Computed values

ZrCuGeAs(100) surface [P4/nmm, no. 129], 3.7 Å film / DFT-PBEsol / E_vac − E_F 4.7 eV